Within DFT-PBE, TaMnB4 (R3m) (ε_biax = -2% in the (0001) plane) is found to have a density of states within about 0.2 eV of the Fermi level of 0.410 states/eV per atom, a spin polarisation near the Fermi level of 19.48 % and a largest spin moment on one atom of 1.381 μB. rock-salt lanthanum monotelluride was studied in DFT-PBEsol, where its energy of formation equals -1.60 eV per atom. In experiments on it, the formation enthalpy is -279.2 kJ/mol (298 K, Knudsen effusion mass spectrometry).